Simulation summary

bond scission of adsorbed CH3C(C)CH that gives CH3CC* and CH* on the Al-terminated (110) surface of Al3Ti
functional: harmonic transition-state theory on rev-vdW-DF2
remark: this method missed its lab check on barriers
log10 of the forward rate constant in s⁻¹ at 200 °C: -1.8
log10 of the forward rate constant in s⁻¹ at 300 °C: 0.7
log10 of the forward rate constant in s⁻¹ at 400 °C: 2.5
log10 of the site-normalized backward rate constant in s⁻¹ at unit coverages, 300 °C: 5.4

anatase (O2Ti), point defect Mg_Ti, charge -1, spin 1/2, about C2v symmetry, nucleus: O with 3 Ti at 1.93 to 1.99 Å, 2.71 Å from the atom with the most spin, mean of 4 alike
functional: DD-PBE0 on HSE06 geometries
remark: this charge is never the stable one
isotropic hyperfine interaction with the oxygen-17 nucleus: -8.62 MHz
oxygen-17 anisotropic hyperfine constant b, defined by A∥ = a + 2b: -7.35 MHz
CQ(¹⁷O): -1.13 MHz
net spin within the atom's Voronoi cell: 0.042 electrons

monoclinic Hf0.5Zr0.5O2, space group P21/c, with In on 12.5% and Ta on 12.5% of cation sites, σ = 0, single SQS configuration, Hf12Zr12In4Ta4O64
functional: DFT (PBEsol)
remark: not checked against measurements
energy difference from the polar Pca2_1 phase, E − E(Pca2_1): -44.4 meV per formula unit

clean monoclinic HfO2(-111) surface, reacted NF3 (split into NO (with O from the slab, with no bond to the surface) and 3 × F (on Hf)), coverage = 0.76/nm2
functional: r2SCAN on r2SCAN+rVV10 geometries
remark: other products may be lower
ΔVL on adsorption with respect to the adsorbate-free substrate: -0.18 eV

rutile TiO2 with 2 Ti replaced by P and 2 O by N in a supercell of 8 formula units, minimum-energy configuration among those examined, symmetry C2, at zero applied stress
functional: HSE06 on r2SCAN+rVV10 geometries
remark: not checked against measurements; the rutile cell is partly reconstructed
theoretical band gap Eg: 3.7 eV

shorted PbTiO3-based FeCAP (P4mm phase, (001) orientation) with Ag(001) electrodes, 17 cation planes thick, ending in PbO, fcc Ag strained to fit the film, abrupt single-domain model
functional: r2SCAN+rVV10
remark: not checked against measurements; the electrode is strained by up to 5.0%; sensitive to the k-mesh; a band edge is near the Fermi level in r2SCAN+rVV10, so carriers may spill into the film
electric displacement field at the center of the film: 60.5 μC/cm2

amorphous InGaZnO4, Ga atom (with a share of the trapped electrons; neighbours O at 1.84, 1.84 and 1.94 Å; nearest metal Ga at 2.60 Å; 2.92 Å from the defect) at an O vacancy holding one H (charge -1; as H on metal; the missing O was bonded to 1 In, 1 Ga and 1 Zn; nearest metals Zn at 2.0 Å, In at 2.1 Å, Ga at 2.2 Å, Ga at 2.6 Å and Ga at 2.9 Å)
functional: HSE06 ΔSCF on r2SCAN geometries
remark: not checked against measurements; a learned potential made the glass; it may ionize in a larger cell; metals trap two of the electrons, and in HSE06 such forms are almost never as stable as charge +1; without the cell's charged background, about 0.2 eV higher per unit of positive charge
EB(Ga 2p) − ⟨EB(Ga 2p, defect-free film)⟩: -0.72 eV

nitrogen incorporated in place of oxygen in an amorphous In-Ga-O network (In-to-Ga ratio of 1 to 1), site: O, original coordination: 2 Ga (1.90, 1.92 Å) + 1 In (2.24 Å), Fermi level: CBM, reference states: ½N2 and ½O2
functional: hybrid DFT (HSE06)
remark: a learned potential made the glass; not checked against measurements, and a related check on crystals missed; one site in one model; may include the glass's own relaxation
defect formation energy, q = -1: 3.41 eV

polar orthorhombic (Pca21) HfO2 with Sr on 6.25% of the cation sites and compensating vacancies on 3.12% of the O sites, (111) film at +2% biaxial strain, one quasi-random Hf30Sr2O62 cell
functional: r2SCAN+rVV10
remark: the polar phase is strongly distorted
volume/cation: 34.14 Å³
avg. polar displacement of anions vs. ideal fluorite lattice sites: 0.206 Å
average in-plane normal stress, (σ1 + σ2)/2, tension positive: 3.4 GPa

vapor-phase TiCl4(PH3) splitting into neutral TiCl4 and PH3 fragments
functional: PBE0-D3(BJ)//ωB97X-D3(BJ)
remark: not checked against measurements
bond cleavage energy at 0 K: 0.24 eV

7 at.% F-doped silica glass (SiOF) modeled as Si36F8O68, reaction Si-F + HBr → Si-Br + HF of one molecule with one Si-F bond, at one 1.57 Å bond picked as typical, with the attacked Si bonded to 1 F and 3 O, and the leaving F to 1 Si, with the molecule beside it, before it reacts
functional: r2SCAN+rVV10
remark: the glass is a bond-switching model
net Bader charge of the silicon atom under attack: 3.28 e
Bader charge of the leaving fluorine: -0.84 e
Bader charge q of the Br from the incoming molecule: -0.13 e
Bader charge of the transferred hydrogen: 0.17 e

bond scission of adsorbed CH3CH2CH2CH3 that gives CH3CH2CH2CH2* and H* on ruthenium (10-15)
functional: harmonic transition-state theory on r2SCAN+rVV10//rev-vdW-DF2
remark: the same calculation in rev-vdW-DF2 missed its lab check on barriers
log10 of the forward rate constant in s⁻¹ at 200 °C: 8.6
log10 of the forward rate constant in s⁻¹ at 300 °C: 9.2
log10 of the forward rate constant in s⁻¹ at 400 °C: 9.7
log10 of the site-normalized backward rate constant in s⁻¹ at unit coverages, 300 °C: 5.2
base-10 logarithm of the reactive sticking coefficient at 300 °C: 0.0

clean (110)-oriented molybdenum surface, one impact of a neutral 25 eV F atom, incident along the normal, on a line that passes 0.87 Å from Mo at the top and 0.84 Å from Mo 2.1 Å below the top, slab at 0 K, at the moment of the greatest force on the projectile
functional: DFT (r2SCAN)
remark: not checked against measurements; one trajectory, not a mean
P.E. w.r.t. the resting slab and a non-interacting projectile: 10.80 eV

amorphous SiO2, one CH4 molecule, at one cell's bottleneck, in a ring of 9 Si and 9 O atoms, centred 2.59 Å from the nearest atom of the undisturbed glass, closest contact H to O 2.31 Å
functional: r2SCAN on r2SCAN+rVV10 geometries
remark: not checked against measurements; a learned potential made the glass
activation energy of permeability (peak of the lowest-barrier path across the glass, gas-phase reference): 0.46 eV
migration barrier from the lowest-energy site to the highest saddle point on the most favorable path through the glass: 0.55 eV

electron ionization of gaseous IrCl with loss of a neutral chlorine atom to leave Ir⁺ + 2e⁻
functional: B2GP-PLYP-D3(BJ)//ωB97X-D3(BJ)
remark: not checked against measurements; a ground state's spin is unsure
minimum energy thermochemically required for the reaction at 0 K: 12.27 eV

Cu2GaSr (R-3m), single-crystalline, specularity parameter p = 0, average over crystal orientations
functional: RPBE + a Boltzmann size-effect model
remark: not checked against measurements; its bulk resistivity comes from a calculation that missed its lab check
ρ_film (5 nm, 295 K): 49.6 μΩ cm
ρ_film (10 nm, 295 K): 39.4 μΩ cm
ρ_film (20 nm, 295 K): 34.1 μΩ cm
ρ_film (50 nm, 295 K): 31.1 μΩ cm

gas-phase reaction Al(NEtMe)3 + H2O → Al(NEtMe)2(OH) + HNEtMe
functional: ωB97M(2)//PBE0-D3(BJ)
remark: not checked against measurements; the reactants first form a complex; the barrier from the reactants' complex may be much higher
single-step enthalpy barrier at 298 K from separated reactants: -51.7 kJ mol⁻¹

O/TiN(100) with 11.2 O atoms nm⁻² adsorbed on the originally clean surface, removal of one surface atom as Ti(g), simulation cell with a 0.71 nm² cross-section parallel to the surface
functional: r2SCAN+rVV10
remark: not checked against measurements; a rebuilt layer, which a real surface needn't reach; an upper bound; the slab may be too thin
ΔE_rem (minimum over sites found, any ligands supplied by the surface): 13.12 eV

reaction AlCl3(OH2)(g) + e⁻ → AlCl3⁻(g) + H2O⁺(g) + e⁻
functional: CCSD(T)//ωB97X-D3(BJ)
remark: not checked against measurements
minimum energy thermochemically required for the reaction at 0 K: 12.33 eV

loss of one I atom from adsorbed AlHI2 to the Al/Ir-terminated IrAl(110) surface, leaving AlHI* and I*
functional: r2SCAN+rVV10//rev-vdW-DF2
remark: this method puts whole depositions too far uphill; a bond is so stretched that an adsorbate may be little more than its pieces
surface reaction energy ΔE, each adsorbate in its own cell: -0.61 eV

RP Ca2HfO4, stress-free, space group Pbca, the ideal Ruddlesden-Popper cell's axes a ≤ b
functional: r2SCAN+rVV10
a-axis lattice constant: 4.019 Å
b: 4.019 Å
c: 11.803 Å
volume per formula unit: 95.29 Å³

the reaction CH3CHNCH3* → CH3CNCH3* + H* on Al-terminated RuAl(100)
functional: harmonic transition-state theory on RPBE//rev-vdW-DF2
log10 of the forward rate constant in s⁻¹ at 200 °C: 10.8
log10 of the forward rate constant in s⁻¹ at 300 °C: 11.3
log10 of the forward rate constant in s⁻¹ at 400 °C: 11.6
log10 of the site-normalized backward rate constant in s⁻¹ at unit coverages, 300 °C: 7.4
base-10 logarithm of the reactive sticking coefficient at 300 °C: -2.7

the gas-phase silylation SiH3I + SiH4 → Si2H6 + HI
functional: r2SCAN-D4//ωB97X-D3(BJ)
remark: not checked against measurements
activation enthalpy at 298 K relative to the separated reactants on the singlet surface: 190.3 kJ mol⁻¹

overlayer of HfO2 on (001)-oriented InAs terminated by indium atoms, O atom (bonded to 3 Hf at 2.00 to 2.11 Å; 1.7 Å into the amorphous HfO2 from the interface) in a stack
functional: r2SCAN ΔSCF on HSE06 geometries
remark: atoms' shifts narrowly missed their lab check; one small model of the interface
O 1s XPS peak shift towards higher binding energy from the average position inside the amorphous HfO2: -0.39 eV